{"compound": "Si0.25Ge0.75(001)-2×1:H (termination intact outside the reaction site)", "system": "gain peak (mostly the symmetric stretch of H bonded to B and Si) in the infrared difference spectrum (after less before, reacting groups only, field normal to the surface, 20 cm-1 line width) of the step B2H6(g) → BH3* + BH3(g) (at the two atoms of one dimer (bare Si and bare Si)), simulation cell of 2.5 nm²", "method": "r2SCAN+rVV10", "remark": "not checked against measurements; the product may have lower forms", "increase in infrared intensity per cell (equivalent single line of the same height) [km/mol]": 5.6}
{"compound": "cyclo[CCHCHCHCH] adsorbed on Al-terminated Ni2Al3(10-11)", "method": "rev-vdW-DF2", "remark": "this method missed its lab check", "formation energy with CH4(g) and H2(g) as reference states [eV]": 4.78}
{"compound": "clean GaN(10-10)", "system": "O atom (in C4H10AlO; bonded to C and Al, and to Ga of the surface) of reacted AlMe2(OiPr) (split into C4H10AlO (on Ga and N) and CH3 (on Ga)), surface coverage 1.01 nm⁻²", "method": "HSE06 ΔSCF on r2SCAN+rVV10 geometries", "remark": "not checked against measurements; other products may be lower", "O 1s CLS vs. the central O of C–O–Al in gaseous Me2AlOiPr [eV]": 0.17}
{"compound": "(111)-oriented CoSi2 with a bare surface ending in the atomic planes Si, Co, Si", "system": "surface Si atom (bonded to 3 Co and Si, and to I and Ti of the adsorbate; level with the adsorbate-free surface's top heavy atom) beside intact adsorbed TiI4, surface coverage 0.91 nm⁻²", "method": "r2SCAN+rVV10", "remark": "partly dissociated, with a bond stretched by over 18%; at best metastable, as a reacted form is lower", "minimum Si–Co bond length [Å]": 2.26, "largest bond length d(Si–Co) [Å]": 2.27, "Si–Si bond length [Å]": 2.59, "r(Si_surf–I_ads) [Å]": 2.83, "r(Si_surf–Ti_ads) [Å]": 3.05}
{"compound": "transition state for the gas-phase ligand-exchange reaction Ir(CH2CHCH2)(CO)3 + Zn(C2H5)2 → Ir(C2H5)(CO)3 + Zn(CH2CHCH2)(C2H5)", "system": "along the singlet reaction coordinate", "method": "ωB97X-D3(BJ)", "absolute value of the imaginary frequency [1/cm]": 93, "iridium–zinc interatomic distance for the additional bond joining the reactants [Å]": 2.69, "MBO of the extra Ir–Zn bond between the two reactants": 0.15, "net charge of the first reactant fragment from Hirshfeld population analysis [e]": 0.09}
{"compound": "WF6 on the hydroxylated MgO(111) surface (bridging OH, 13.1 per nm²)", "system": "intact molecule, surface coverage 1.09 nm^-2", "method": "r2SCAN+rVV10", "remark": "at best metastable, as a reacted form is lower in r2SCAN+rVV10; a bond of the surface opens", "total Bader charge summed over the adsorbate atoms, net of nuclear charge [e]": -0.55, "adsorption-induced vacuum level shift [eV]": 3.50}
{"compound": "bixbyite diindium trioxide", "system": "Au_In defect, In site symmetry S6, defect charge 0, N_def = 1e20 cm^-3, temperature 300 K, relaxation-time approx.", "method": "HSE06 (partly with r2SCAN force constants) + T-matrix and Boltzmann transport", "remark": "the same calculation in r2SCAN missed its lab check", "phonon frequency at 50% cumulative lattice thermal conductivity [THz]": 1.4, "Λ_ph at 50% cumulative κ_ph [nm]": 110}
{"compound": "a-In-Ga-O (cation ratio In:Ga = 1:5)", "system": "O atom (neighbours Ga at 1.93 Å (which has 5 O), In at 2.02 Å (4 O), In at 2.11 Å (5 O); 3.42 Å from the defect) at interstitial H (charge -1; as H on metal; nearest metals In at 1.8 Å, In at 2.0 Å, Ga at 2.8 Å, Ga at 2.8 Å and In at 3.2 Å)", "method": "LAK on r2SCAN geometries", "remark": "such values missed their lab check; a learned potential made the glass; usually not the lowest form at this charge; includes a lasting rearrangement of the glass; the sign means little, as η is near 1", "NQCC C_Q for ¹⁷O [MHz]": -3.24, "quadrupole asymmetry parameter η": 0.98}
{"compound": "grain-boundary diffusion of Si in the Σ9 (114)[1-10] symmetric tilt boundary of bcc W", "method": "r²SCAN", "remark": "this method missed its lab check", "activation energy Q for diffusion parallel to [1-10], incl. any defect formation [eV]": 2.11}
{"compound": "bare RuO2(110)", "system": "ordered monolayer of the amine C6H7N (R-NH2 → RNH2*, R = phenyl), 3.4 molecules per nm², 2 per cell", "method": "optB88-vdW on rev-vdW-DF2 geometries", "remark": "this kind of calculation missed its lab check; r2SCAN+rVV10's magnetism here may be an artefact; such changes were mostly too negative; noisy by about 0.05 eV; without spin, though the layer may be magnetic", "work function difference (coated minus uncoated) [eV]": -1.77}
{"compound": "trivanadium silicide (V3Si)", "space_group": "Pm-3n", "system": "V lattice sites left vacant at random, 8% of V sites or 6.2 defects per 100 total sites, initial magnetic moments parallel, no phonons, isotropic average", "method": "LDA + Kubo-Greenwood on PBEsol geometries", "residual electrical resistivity of the up-spin subband alone (initial moments taken as spin up) [μΩ-cm]": 210, "spin-down residual resistivity (spin antiparallel to the initial moments) [μΩ-cm]": 210}
{"compound": "a-In-Zn-O (cation ratio In:Zn = 2:1)", "system": "O atom (bonded to 4 In; 3.67 Å from the defect) at interstitial H (charge -1; as a hydroxyl; nearest metals In at 2.4 Å, In at 2.7 Å, In at 2.7 Å, In at 3.3 Å and In at 3.4 Å)", "method": "HSE06 on r2SCAN geometries", "remark": "such values missed their lab check; a learned potential made the glass; it may ionize in a larger cell; metals trap two of the electrons, and in HSE06 such forms are almost never as stable as charge +1", "NQCC C_Q for ¹⁷O [MHz]": -2.06}
{"compound": "a-Ga-Zn-O (cation ratio Ga:Zn = 1:5)", "system": "O atom (bonded to 2 Ga and 1 Zn; 2.96 Å from the defect) at an O vacancy (charge 0; the missing O was bonded to 2 Ga and 1 Zn; nearest metals Ga at 1.5 Å, Ga at 1.5 Å, Zn at 2.1 Å, Zn at 3.0 Å and Zn at 3.4 Å)", "method": "LAK on r2SCAN geometries", "remark": "such values missed their lab check; a learned potential made the glass", "NQCC C_Q for ¹⁷O [MHz]": 3.22}
{"compound": "amorphous InGaZnO_x (In/Ga/Zn molar ratio 1/3/2)", "system": "O atom (bonded to 1 In and 2 Ga; to 2 In and 2 Ga without the defect; 2.58 Å from the defect) at an O vacancy (charge +2; the missing O was bonded to 1 In, 2 Ga and 1 Zn; nearest metals In at 2.0 Å, Ga at 2.3 Å, Zn at 2.4 Å, Ga at 2.4 Å and In at 2.7 Å)", "method": "HSE06 on r2SCAN geometries", "remark": "such values missed their lab check; a learned potential made the glass; includes a lasting rearrangement of the glass", "NQCC C_Q for ¹⁷O [MHz]": -3.73}
{"compound": "hafnon (hafnium(IV) silicate)", "system": "(P_Si–P_Si) defect complex, charge -1, spin 1/2, about C1 symmetry, nucleus: P with 3 O at 1.55 to 1.58 Å and 1 P at 2.23 Å, part of the defect, 2.23 Å from the atom with the most spin", "method": "HSE06", "remark": "this charge is never the stable one; the isotropic part lacks core polarization", "isotropic hfcc a(³¹P) [MHz]": 590, "b(³¹P) (A∥ = a + 2b) [MHz]": 27.4}
{"compound": "bcc Mo Σ11 (113)[1-10] symmetric tilt grain boundary containing Cr", "system": "Mo substitutional site, 2.3 Å off the boundary plane, 1 solute/0.99 nm²", "method": "r²SCAN", "remark": "this method missed its lab check", "segregation energy ΔE_seg from a bulk Mo substitutional site (negative if bound) [eV]": -0.19}